Within optB86b-vdW, an isolated sheet of Sn₄SeS₇ (P3m1) (1 ML) (remark: doubtful: it includes the strain energy of another functional's geometry) is found to have a ΔE_f of -0.44 eV/atom. A substitutional Zn dopant (Zn_Ni) in fcc Ni (site fraction 1/27) was studied in DFT-PBEsol, where its substitution energy equals -0.45 eV. Within MACE-MPA-0 (machine-learned potential), Cs₂Tl₂BrCl₅ (I4mm) is found to have a ΔE_f of -1.42 eV/atom. Within DFT-PBEsol, Ta substituting for Mo in Sr2ZnMoO6 (I4/m) (1 in 4) is found to have a substitution energy of -1.21 eV. A (111) film of Co (about 8 Å thick) was studied in revPBE, where its density of states within about 0.2 eV of the Fermi energy equals 0.734 states/eV per atom, its near-E_F spin polarization equals -60.36 % and its maximum local spin moment equals 1.761 Bohr magnetons. Within DFT-PBE, the (11-20) surface of AuCrS2 (R-3m) (7.1 Å film) is found to have a maximum local spin moment of 2.958 Bohr magnetons. CuBiOTe (P4/nmm) was studied in MACE-MPA-0 (machine-learned potential), where its mean atomic volume equals 20.0 Å3/atom. The (010) surface of MgZn2O3 (Imm2) (9.7 Å film) was studied in DFT-r2SCAN, where its avg. NN distance r_NN equals 1.922 angstrom, its slab thickness between the outermost nuclei equals 7.971 angstrom and its smallest interatomic separation equals 1.855 angstrom. Within DFT-PBEsol, a (0001) slab of hexagonal La₂O₃ (t_film = 12.1 Å) is found to have an avg. NN distance r_NN of 2.411 angstrom, a slab thickness between the outermost nuclei of 10.20 angstrom and a smallest interatomic separation of 2.333 angstrom. Within DFT-PBEsol, an isolated sheet of MgZnSn₆O₈ (remark: doubtful) is found to have an electron affinity (EA) of 2.81 eV. An isolated sheet of ZnSe (P4/nmm) (1 ML) was studied in HSE06@PBE, where its calculated energy band gap equals 3.38 eV. In the lab, bulk ZnSe (phase not stated) shows a band gap of 2.8 eV (77 K). Within DFT-r2SCAN, the (100) surface of CdZn2S2Se (I-4m2) (9.9 Å film) is found to have an electron affinity (EA) of 3.84 eV.